Calculations on HfTe$_{3}$ (hafnium tritelluride) (space group P2$_{1}$/m, monoclinic) with vdW-DF-cx yield a magnetic moment of 0.0 μB per atom. With HSE06+D3, we obtain for Li2CdGeS4 (space group Pmn21) a magnetic moment of 0.0 μB per atom. Calculations on Cu$_{3}$MgNi$_{4}$V$_{16}$O$_{48}$ (space group C2, monoclinic) with DFT-HSE06 (remark: the magnetic order is undecided) yield a magnetic moment of 0.2 μB per atom. With DFT-r2SCAN, we obtain for Mg2VN3 (space group Cmc21) a magnetic moment of 0.0 μB per atom. Calculations on ilmenite zinc metastannate with DFT-HSE06 yield a magnetic moment of 0.0 μB per atom. With DFT-PBEsol, we obtain for Ta$_{4}$SiC$_{2}$ (space group Cmcm, orthorhombic) a magnetic moment of 0.0 μB per atom. With DFT-HSE06, we obtain for BaBeS$_{2}$ (space group I-42d, tetragonal) a magnetic moment of 0.0 μB per atom. With r2SCAN+rVV10, we obtain for Tl2MoO4 (space group C2) a magnetic moment of 0.0 μB per atom. With HSE06+D3, we obtain for AgCd$_{2}$GaSe$_{4}$ (space group Cm, monoclinic) a magnetic moment of 0.0 μB per atom. With r2SCAN+rVV10, we obtain for GdBiBr$_{6}$ (space group C2, monoclinic) (remark: the magnetic order is undecided) a magnetic moment of 0.9 μB per atom. With r2SCAN+rVV10, we obtain for MgPdF6 (space group R-3) a magnetic moment of 0.0 μB per atom. Calculations on FeCo$_{5}$Al$_{4}$ (space group P4/mmm, tetragonal) with DFT-r2SCAN yield a magnetic moment of 0.6 μB per atom. With r2SCAN+U, we obtain for In$_{3}$CrF$_{6}$ (space group Pmn2$_{1}$, orthorhombic) (remark: the magnetic order is undecided) a magnetic moment of 0.3 μB per atom. With r2SCAN+rVV10, we obtain for CoSb$_{3}$C$_{8}$N$_{8}$H$_{20}$F$_{24}$ (space group P1, triclinic) (remark: the magnetic order is undecided) a magnetic moment of 0.0 μB per atom. With r2SCAN+rVV10, we obtain for Sc$_{2}$TiN$_{3}$ (space group P-3m1, trigonal) a magnetic moment of 0.0 μB per atom. With DFT-r2SCAN, we obtain for Mn$_{3}$Ge$_{5}$Br$_{16}$ (space group Cm, monoclinic) (remark: the magnetic order is undecided) a magnetic moment of 0.2 μB per atom. Calculations on Zn$_{15}$BeGa$_{8}$O$_{16}$N$_{8}$ (space group P1, triclinic) with B3LYP yield a magnetic moment of 0.0 μB per atom. Calculations on Ag$_{3}$PSe$_{4}$ (space group Pmn2$_{1}$, orthorhombic) with r2SCAN+rVV10 yield a magnetic moment of 0.0 μB per atom. Calculations on MgZrN$_{2}$ (space group R-3m, rhombohedral) with r2SCAN+rVV10 yield a magnetic moment of 0.0 μB per atom. Calculations on La2GaSe (space group Cmcm) with DFT-r2SCAN yield a magnetic moment of 0.0 μB per atom. With r2SCAN+rVV10, we obtain for Cs6MgO4 (space group P63mc) a magnetic moment of 0.0 μB per atom. With HSE06+D3, we obtain for Sb2OSe2 (space group P4/nmm) a magnetic moment of 0.0 μB per atom. With DFT-r2SCAN, we obtain for Sc$_{2}$Al$_{3}$ (space group Fdd2, orthorhombic) a magnetic moment of 0.0 μB per atom. With r2SCANh, we obtain for InGa$_{3}$Nb$_{12}$O$_{36}$ (space group Cm, monoclinic) a magnetic moment of 0.0 μB per atom.